formula  symmetry  theory  result
Al2Sr2O5  Ima2, #46  DFT-r2SCAN  C44 57.7 GPa; C55 89.0 GPa; C66 66.4 GPa
WMoSe4  P-6m2  r2SCAN+rVV10 and r2SCAN  C11 195 GPa; C12 44.3 GPa; C13 11.2 GPa; C33 48.1 GPa; C44 15.9 GPa
V5CuO12  C2, #5  PBEsol+U  C46 -3.3 GPa
stannite Cu2ZnGeS4  I-42m  DFT-r2SCAN  C11 114 GPa; C12 69.5 GPa; C13 68.2 GPa; C33 114 GPa; C44 51.4 GPa; C66 51.5 GPa
CaO3  Aea2, #41  DFT-r2SCAN  C11 97.2 GPa; C12 82.2 GPa; C13 54.8 GPa; C22 128 GPa; C23 67.5 GPa; C33 114 GPa
SrO3  Aea2, #41  DFT-r2SCAN  C11 74.2 GPa; C12 73.0 GPa; C13 43.9 GPa; C22 111 GPa; C23 57.6 GPa; C33 89.6 GPa
NbTa3Li4O12  R3, #146  DFT-r2SCAN  C15 0.3 GPa
Ni3Ti3Te2O16  Cm  r2SCAN+U and HSE06  C46 -3.8 GPa
Cu2InAlTe4  I-42m  r2SCAN+rVV10 and r2SCAN  C11 75.3 GPa; C12 46.4 GPa; C13 45.7 GPa; C33 77.0 GPa; C44 32.5 GPa; C66 33.7 GPa
La11Y5O24  C2  DFT-r2SCAN  C46 -0.4 GPa
ZnGaAlTe4  I-4  r2SCAN+rVV10 and r2SCAN  C16 0.4 GPa
MnCuBi2O6  C2, #5  r2SCAN+U and HSE06  C46 -3.5 GPa
SrAlSiN3  P21  DFT-r2SCAN  C44 94.6 GPa; C55 112 GPa; C66 98.1 GPa; C15 -36.1 GPa; C25 27.9 GPa; C35 19.2 GPa
CoCuSrF6  C2, #5  r2SCAN+U and HSE06  C11 103 GPa; C12 52.9 GPa; C13 57.6 GPa; C22 113 GPa; C23 55.4 GPa; C33 81.5 GPa
HfBi2CaO6  R3, #146  DFT-r2SCAN  C11 138 GPa; C12 92.5 GPa; C13 29.0 GPa; C33 91.6 GPa; C44 28.2 GPa; C14 12.6 GPa
Zn(OH)2  P212121  DFT-r2SCAN  C11 58.7 GPa; C12 31.9 GPa; C13 35.0 GPa; C22 73.5 GPa; C23 41.6 GPa; C33 66.4 GPa
CdHgS2  R3m, #160  r2SCAN+rVV10 and r2SCAN  C11 87.9 GPa; C12 53.5 GPa; C13 47.5 GPa; C33 91.5 GPa; C44 12.3 GPa; C14 -6.8 GPa
half-Heusler BiNiTm  -  DFT-r2SCAN  C11 189 GPa; C12 45.4 GPa; C44 51.1 GPa
YAl7N8  Cm  DFT-r2SCAN  C11 300 GPa; C12 123 GPa; C13 125 GPa; C22 314 GPa; C23 126 GPa; C33 335 GPa
Pt2NaSe3  P63mc, #186  DFT-r2SCAN  C11 96.1 GPa; C12 35.7 GPa; C13 21.1 GPa; C33 34.1 GPa; C44 8.9 GPa
As2P  Cm, #8  r2SCAN+rVV10 and r2SCAN  C46 6.1 GPa
orthorhombic ZnSiN2  -  DFT-r2SCAN  C44 120 GPa; C55 102 GPa; C66 134 GPa
SiTe  Cmc21  r2SCAN+rVV10 and r2SCAN  C11 113 GPa; C12 21.0 GPa; C13 5.0 GPa; C22 27.2 GPa; C23 6.4 GPa; C33 102 GPa
MgCO3  P321, #150  DFT-r2SCAN  C11 256 GPa; C12 75.5 GPa; C13 56.9 GPa; C33 172 GPa; C44 32.7 GPa; C14 17.1 GPa